At the r2SCAN level, a (001)-oriented Ti3TaO8 surface (space group P2, no. 3) (terminated by 2 O, with Ta beneath, from the bulk band edges) shows a VBM depth below vacuum of 4.27 eV.

According to HSE06, a (110)-oriented Ca3Ga2Si3O12 garnet surface (terminated by a half-occupied layer of O, with Ga2O2 beneath, from the bulk band edges) has an electron affinity χ of 2.41 eV.

At the r2SCAN level, a (110)-oriented Ba2Fe2N3 surface (space group Cmce, no. 64) (Ba-terminated, with Fe beneath) shows a work function Φ of 2.35 eV.

At the r2SCAN level, a (001)-oriented B19 Mg0.5Cd0.5 surface (Mg-terminated, with Cd beneath) shows a work function Φ of 3.72 eV.

According to r2SCAN, a (101)-oriented Fe2Al3 surface (space group I4/mmm, no. 139) (Fe-terminated, with Fe beneath) has a work function Φ of 4.32 eV.

At the r2SCAN with HSE06 band edges level, a vacancy on the oxygen sublattice in monoclinic Sc2O3 (most favourable growth environment for this defect, position 4i, (x, y, z) = (0.03, 0, 0.66)) (remark: further charges may be stable) shows a formation energy at the VBM for charge state +2 of -7.10 eV, a formation energy at the VBM for charge state +1 of -3.55 eV and a formation energy at the VBM for charge state 0 of 0.49 eV.

At the r2SCAN level, a neutral vacancy on the barium sublattice in 6H-Ba3NdRu2O9 (4f site at (1/3, 2/3, 0.11), Ba-rich limit) shows a defect formation enthalpy ΔH_f of 6.05 eV.

According to r2SCAN+rVV10, Ag3IrBr8 (space group R-3m, no. 166) has a monolayer thickness t (top to bottom atomic plane) of 2.92 angstrom, a lattice strain on going from bulk to free-standing monolayer of -0.4 %, a basal spacing of the crystal of 5.81 angstrom and a closest interlayer contact distance of 3.64 angstrom.